Crystal, Symmetry, Method, Result
Pd₅PtAg₆, Immm, DFT (r2SCAN), ε1 at 633 nm -7.3; imaginary part of the dielectric function at 633 nm 14
GdFePoO₆, P3̄1c, r2SCAN+U, density of states effective mass for electrons 0.73 m₀; conduction-band effective DOS at room temperature 1.6e+19 cm^-3; E(next same-spin CB) − E(lowest CB) 0.00 eV; E_CBM(opposite spin) − E_CBM 0.17 eV; hole effective mass mh* 2.8 m₀; hole density-of-states effective mass 3.2 m₀
Tl₃GdBr₆, C2, r2SCAN+rVV10, "6s orbital population per Tl atom (occupied states) 1.9; thallium 6s band centre (filled states only, valence band top at zero) -3.42 eV; 6p orbital population per Tl atom (occupied states) 0.8; 5d orbital population per Gd atom (occupied states) 1.7; 4f orbital population per Gd atom (occupied states) 7.1; gadolinium 4f band centre (filled states only, valence band top at zero) -4.19 eV"
Ba(AsF₆)F, P1̄, DFT (r2SCAN), elastic stiffness constant C44 16.6 GPa; elastic stiffness constant C55 14.0 GPa; elastic stiffness constant C66 11.6 GPa; elastic stiffness constant C14 0.3 GPa; elastic stiffness constant C15 -1.8 GPa; elastic stiffness constant C16 -3.1 GPa
LiVS2, P-3m1, DFT (r2SCAN), ρλ figure of merit along the worst transport axis 441 ×10⁻¹⁶ Ω m²
Cu2GaAlS4, I-4, DFT (r2SCAN), mean Cu Bader volume 13.8 Å³; mean Ga Bader volume 12.3 Å³; mean Al Bader volume 5.3 Å³; mean S Bader volume 25.6 Å³
K₃USi₂O₈, P3̄m1, r2SCAN+U, "3p orbital population per Si atom (occupied states) 0.9; silicon 3p band centre (filled states only, valence band top at zero) -3.88 eV; 2p orbital population per O atom (occupied states) 5.0; oxygen 2p band centre (filled states only, valence band top at zero) -2.54 eV"
MoMn₃N, Pm3̄m, DFT (r2SCAN), ε1 at 633 nm -1.4; imaginary part of the dielectric function at 633 nm 23